Ca2ScHfAs4 (P2/m) by r²SCAN (remark: metallic, and in good metals electrons carry most of the heat) -> bulk/shear modulus ratio 1.79, longitudinal sound velocity v_L 4.83 km s⁻¹, transverse elastic wave velocity v_t 2.73 km s⁻¹, Debye sound velocity v_D 3.04 km s⁻¹, Debye temp. 318 K, minimum lattice thermal conductivity 0.71 W/m·K
Yb₃AuO₆ (P1̄, #2) by r2SCAN shifted to the HSE06 gap -> E_onset (direct absorption, α = 1/μm) 3.55 eV, computed energy difference ΔE (absorption onset minus band gap) 0.02 eV, E_onset (direct absorption, α = 10/μm) 4.01 eV, direct optical absorption coefficient α at λ = 589 nm 0.00 per μm, theoretical maximum power conversion efficiency of a 0.5 μm thick solar cell from direct absorption 1.0 %
IrZn2Ga (P63/mmc) by r²SCAN -> d_NN(Ir–Ga) 2.43 Å, d_NN(Ir–Zn) 2.60 Å
Ca₁₃Rh₂ (P1̄, #2) by r²SCAN -> d_NN(Ca–Rh) 2.75 Å, smallest calcium–calcium separation d_min 3.87 Å